{"formula": "GaB2N2P", "sg": "I-4m2", "xc": "SevenNet-0 (machine-learned potential)", "remark": "doubtful: it relaxed to a cell whose proportions differ from the given one's by over 8%", "bulk elastic modulus [GPa]": 166}
{"formula": "tetragonal Al₃MoTi₄", "sg": "I4/mmm, no. 139", "xc": "DFT-PBEsol", "bulk elastic modulus [GPa]": 137}
{"formula": "trigonal W₃NbTa₂C₃", "sg": "P3m1, no. 156", "xc": "DFT-PBEsol", "bulk elastic modulus [GPa]": 296}
{"formula": "cubic RhIrScMg", "sg": "F4̄3m, no. 216", "xc": "SevenNet-l3i5 (machine-learned potential)", "bulk elastic modulus [GPa]": 138}